First-principles data

| formula | space group | case | theory | remark | formation energy per atom [eV per atom] | measured |
|---|---|---|---|---|---|---|
| monoclinic Sn₂HfSe₆ | No. 12 | - | optB88-vdW | doubtful: it includes the strain energy of another functional's geometry | -0.65 | - |
| CdHg3STe3 | Pmm2 | - | MACE-MPA-0 (machine-learned potential) | - | -0.24 | - |
| Pt6SiGe3 | C2/m | - | PET-OMat-S (machine-learned potential) | - | -0.48 | - |
| Mg2GeO2Se2 | Cm | - | LDA | - | -1.53 | - |
| monoclinic MoSnS₄ | No. 8 | - | LDA | - | -0.59 | - |
| rhombohedral ordered Mg₀.₂Zn₀.₈O | No. 160 | - | GGA-PBEsol | doubtful: it includes the strain energy of another functional's geometry | -1.66 | - |
| BaSn | Cmcm | - | PET-OMat-S (machine-learned potential) | - | -0.71 | - |
| B20 manganese monosilicide | - | - | r²SCAN | doubtful: it includes the strain energy of another functional's geometry | -0.30 | formation enthalpy -58.8 kJ/mol (298 K) |
| Nb₃S₃Te₂Se | - | free-standing 2D crystal | PET-OMat-S (machine-learned potential) | - | -0.81 | - |
| orthorhombic BiAgS | No. 62 | - | PET-OMat-S (machine-learned potential) | - | -0.07 | - |
| trigonal WSiC₂ | No. 156 | - | GGA-PBEsol | - | 0.20 | - |
| SnGeTe3Se | - | sheet | GGA-PBEsol | - | 0.00 | - |
| rhombohedral ordered Mg₀.₅Zn₀.₅Si₀.₅Ge₀.₅O₃ | No. 146 | - | GGA-PBE | - | -2.09 | - |
| trigonal BiSb₅Te₅Se | No. 156 | - | PBE+D4 | - | -0.13 | - |
| orthorhombic Ni₈Pt₂PdMnFe₄ | No. 42 | - | LDA | doubtful: it includes the strain energy of another functional's geometry | -0.02 | - |
| monoclinic Sn₂Zn₂GeO₈ | No. 12 | - | GGA-PBEsol | - | -1.56 | - |